Computed values

Calculations on Ag$_2$Sr$_3$Si$_2$Te$_8$ (I$\bar{4}$2d) (temperature: 300) with Boltzmann equation in PET-MAD, on a structure that the potential relaxed and DFT didn't yield a MLIP-predicted mean relative line width of the phonon modes at 300 K from the Peierls-Boltzmann equation of 12.27 %.
With Boltzmann equation in PET-MAD, on a structure that the potential relaxed and DFT didn't, we obtain for Ra$_6$ThO$_8$ (Fm$\bar{3}$m) (temperature: 300) a MLIP-predicted mean relative line width of the phonon modes at 300 K from the Peierls-Boltzmann equation of 23.30 %.